First-principles data

With LAK on r2SCAN geometries, we obtain for an O atom (bonded to 1 In and 3 Ga; 3.05 Å from the defect) at an O vacancy holding one H (charge -1; as H on metal; the missing O was bonded to 2 Ga and 1 Zn; nearest metals Zn at 1.6 Å, Ga at 1.8 Å, Ga at 1.9 Å, Zn at 3.2 Å and In at 3.3 Å) in amorphous InGaZnO4 (remark: such values missed their lab check; a learned potential made the glass; it may ionize in a larger cell; metals trap two of the electrons, and in HSE06 such forms are almost never as stable as charge +1) an oxygen-17 quadrupolar coupling C_Q of 3.08 MHz.